Hg4Zn3Te7 [R3m], R3m order with 43% unlike pairs
functional: PBEsol
energy relative to the R3m order with 29% unlike pairs: -0.241 meV/atom

MgPb3SnTe5 [R3m], R3m order with 21% unlike pairs
functional: r2SCAN
energy relative to the R3m order with 29% unlike pairs: 2.526 meV/atom

ordered AlP0.4As0.2Sb0.4 [#160], R3m order with 43% unlike pairs
functional: r2SCAN
energy relative to the R3m order with 29% unlike pairs: 1.725 meV/atom